Calculated properties

## BaNiGe(001) in Pnma, No. 62, outermost layer Ba, subsurface Ge
r2SCAN meta-GGA results
surface energy per unit area: 0.56 J/m²

## Sc5Se6(10-1) in C2/m, No. 12, outermost layer Sc5Se6, subsurface Sc5Se6
r2SCAN meta-GGA results
surface energy per unit area: 0.50 J/m²

## Cs2Al2Si3O10(010) in Fdd2, No. 43, outermost layer AlO, subsurface O
r2SCAN meta-GGA results
surface energy per unit area: 0.81 J/m²

## Ba2Re6S11(01-12) in R-3c, No. 167, outermost layer a half layer of S, subsurface BaS
r2SCAN meta-GGA results
surface energy per unit area: 0.51 J/m²

## YbFe2Ge2(001) in I4/mmm, No. 139, outermost layer a half layer of Yb, subsurface Ge
r2SCAN meta-GGA results
surface energy per unit area: 1.45 J/m²

## tetragonal YNbO4 in I41/a, (101) surface, ending in YO over O, O, Nb, O, O, Nb, O, O, YO and O
r2SCAN meta-GGA results
surface energy per unit area: 1.24 J/m²

## calcite-type ZnCO3(10-14), outermost layer O, subsurface ZnCO
r2SCAN meta-GGA results
surface energy per unit area: 0.49 J/m²

## CuB2S4O16(-111) in P-1, No. 2, outermost layer 2 O, subsurface B
r2SCAN meta-GGA results
surface energy per unit area: 0.32 J/m²

## In2SnSe4(100) in C2/m, No. 12, outermost layer a half layer of Sn, subsurface Se
r2SCAN+rVV10 results
surface energy per unit area: 0.25 J/m²

## NiAs-type TiSb(0001) in P63/mmc, No. 194, outermost layer a half layer of Ti, subsurface Sb
r2SCAN meta-GGA results
surface energy per unit area: 1.61 J/m²

## pyrochlore Gd2Ru2O7(110), outermost layer a half layer of GdRu, subsurface 2 O
r2SCAN meta-GGA results
surface energy per unit area: 1.60 J/m²

## Sr3Ni2O6(11-20) in R-3c, No. 167, outermost layer 2 Sr, subsurface 2 O
r2SCAN+U results
surface energy per unit area: 1.19 J/m²

## Li3In2(0001) in R-3m, No. 166, outermost layer a half layer of Li, subsurface Li and In
r2SCAN meta-GGA results
surface energy per unit area: 0.63 J/m²

## WC-type ZrTe(11-20), outermost layer a half layer of ZrTe, subsurface ZrTe
r2SCAN meta-GGA results
surface energy per unit area: 1.20 J/m²

## WMoO6(010) in Amm2, No. 38, outermost layer a half layer of O, subsurface WMoO2
r2SCAN meta-GGA results
surface energy per unit area: 0.63 J/m²

## Cu2MgSiTe4(101) in I-42m, No. 121, outermost layer a half layer of Mg, subsurface Te
r2SCAN+rVV10 results
surface energy per unit area: 0.55 J/m²

## Co3Ga(010) in Pmmn, No. 59, outermost layer a half layer of Co, subsurface CoGa
r2SCAN meta-GGA results
surface energy per unit area: 1.95 J/m²

## half-Heusler MnIrSb in F-43m, (110) surface, ending in MnIrSb over MnIrSb
r2SCAN meta-GGA results
surface energy per unit area: 1.30 J/m²

## VO2(001) in Pbca, No. 61, outermost layer O, subsurface O and V
r2SCAN meta-GGA results
surface energy per unit area: 0.89 J/m²

## MnHfSb2O8 in Cmmm, (010) surface, ending in 2 O over MnHfSb2O4
r2SCAN+U results
surface energy per unit area: 0.75 J/m²

## TbRh2B2C(101) in I4/mmm, No. 139, outermost layer a half layer of Tb, subsurface Rh
r2SCAN meta-GGA results
surface energy per unit area: 2.06 J/m²

## Hf2AlGe3(100) in Amm2, No. 38, outermost layer a half layer of HfGe2, subsurface HfAlGe
r2SCAN meta-GGA results
surface energy per unit area: 1.53 J/m²

## Ba3ZnO4(10-11) in R-3c, No. 167, outermost layer a half layer of BaZnO, subsurface Ba
r2SCAN meta-GGA results
surface energy per unit area: 0.82 J/m²

## Cs2B12H12(331) in Fm-3, No. 202, outermost layer H, subsurface a half layer of H, BH (out of B2H), H (out of BH), B (out of BH), B (out of B2H), B, CsH, a half layer of H, B, B, H and B
r2SCAN meta-GGA results
surface energy per unit area: 0.10 J/m²